Simulation summary

[LDA] GaIrZrMg (space group F-43m): electron band mass = 1.45 m₀
[MACE-MPA-0 (machine-learned potential)] MgHf5 (space group P4/mmm): K_0 = 88 GPa
[LDA] C15 Co2Nb (space group Fd-3m), ε_[111] = +3%, uniaxial: N(E) within ~0.2 eV of E_F = 1.556 states/eV per atom, strain energy per atom = 11.95 meV/atom, uniaxial stress (tension positive) = 10.30 GPa
[HSE06] CuRu5MoW (space group Amm2): calculated E_gap = 0.00 eV
[r2SCAN] SnCuRhHf (space group F-43m): C44 = 72.50 GPa, ν_H = 0.418
[r²SCAN+rVV10] CoTeI (space group Pmmn), at a pressure of 2 GPa: N(E) within ~0.2 eV of E_F = 0.371 states/eV per atom
[PBEsol] Ba2H2O2ClBr (space group P3m1) (remark: without LO-TO splitting): highest-frequency Γ mode without LO–TO splitting = 3635 cm-1
[r²SCAN+D3(BJ)] Al2Cd2Se5 (space group P-3m1): atomic volume = 24.3 Å^3/atom
[rVV10] W5Ta (space group P-1): N(E) within ~0.4 eV of E_F = 0.383 states/eV per atom
[PET-OMAD-S (machine-learned potential)] MoTa5Ti2 (space group I4/mmm): wavenumber of the lowest-lying optical phonon at the Brillouin zone centre (negative if imaginary) = 48.30 cm-1
[PBEsol] PbGe9 (space group I-4m2): calculated E_gap = 0.00 eV
[PBEsol+D3] trigonal BaSi2 (space group P-3m1): N(E) within ~0.2 eV of E_F = 0.363 states/eV per atom, average Fermi velocity = 6.021 10⁵ m/s
[PBEsol] AlInZnS4 (space group I-4), (100) plane strained biaxially by +3%, remaining dimensions unchanged (remark: without LO-TO splitting): highest-frequency Γ mode without LO–TO splitting = 421 cm-1
[PBEsol] Co2TaP2 (space group P-3m1), at the lattice parameters of ZrCo2P2: electrical resistivity at 300 K = 27.7 μΩ-cm
[HSE06] Ga4Au4ZrHfBa2 (space group Imm2): N(E) within ~0.4 eV of E_F = 0.339 states/eV per atom, formation energy referenced to the P-6m2 phases of BaHfAu2Ga2 and BaZrAu2Ga2 = -0.082 meV/atom
[SevenNet-0 (machine-learned potential)] TaVC (space group P21/m): wavenumber of the lowest-lying optical phonon at the Brillouin zone centre (negative if imaginary) = 113.5 cm-1
[HSE06] MgCd2Se3 (space group Imm2): calculated E_gap = 2.14 eV
[rVV10] Ga3Ag3S3Te2Se (space group P31m), at the lattice parameters of In3Ga3S3Te2Se: N(E) within ~0.4 eV of E_F = 0.554 states/eV per atom
[PBEsol] InAl2GaP2Sb2 (space group Pm) (remark: without LO-TO splitting): highest-frequency Γ mode without LO–TO splitting = 431 cm-1
[r2SCAN] InAg8Au2Sb (space group C2/m), at a pressure of 5 GPa: atomic volume = 17.5 Å^3/atom
[r2SCAN] NbScSr2O6 (space group Fm-3m) (remark: without LO-TO splitting): highest-frequency Γ mode without LO–TO splitting = 860 cm-1
[PBEsol] MoBiSr4H4 (space group Cmmm): N(E) within ~0.4 eV of E_F = 0.344 states/eV per atom, spin polarisation of the electronic states near the Fermi level = -18.34 %, Hill-averaged shear modulus G_H = 17.31 GPa, polycrystalline Young's modulus (Hill) = 44.31 GPa, highest zone-center phonon frequency of the computed cell = 981.0 cm-1, ν_H = 0.280
[optB86b-vdW] Ga2MoNaF6 (space group Fm-3m): magnetic moment per atom = 0.30 μB/atom
[OFR2] Zn3Mg2O5 (space group R3m): atomic volume = 11.8 Å^3/atom
[rVV10] CrTe2 (space group P63/mmc) (remark: not the ground state; doubtful): calculated E_gap = 0.32 eV
[r²SCAN+D3(BJ)-ATM] RbIF6 (space group R-3m): atomic volume = 17.3 Å^3/atom
[Stillinger-Weber (force field)] Zn5Se4Te (space group I-4m2), +1% (100) biaxial strain: wavenumber of the lowest-lying optical phonon at the Brillouin zone centre (negative if imaginary) = 54.91 cm-1
[HSE12s] Zn2Si (space group Fm-3m), +2% biaxial strain in the (001) plane: N(E) within ~0.2 eV of E_F = 0.169 states/eV per atom, average Fermi velocity = 9.995 10⁵ m/s, strain energy per atom = 4.785 meV/atom, mean in-plane stress (negative in compression) = 1.929 GPa
[HSE06] Al5Cu (space group C2/m) (remark: without LO-TO splitting): highest-frequency Γ mode without LO–TO splitting = 349 cm-1
[r2SCAN] TlCaN (space group P4/nmm): enthalpy of formation = -0.49 eV/atom
[r2SCAN] SnCd3SeTe3 (space group R3m): mass per unit volume = 5.561 g cm⁻³, ⟨d_NN⟩ = 2.806 Å, lattice parameter a = 4.797 Å, lattice constant c = 41.25 Å, average of the 4 shortest interatomic distances from the Sn site = 2.820 Å
[HSE06] Ca8SnGeP2 (space group I4/mmm), at 2 GPa: N(E) within ~0.4 eV of E_F = 0.321 states/eV per atom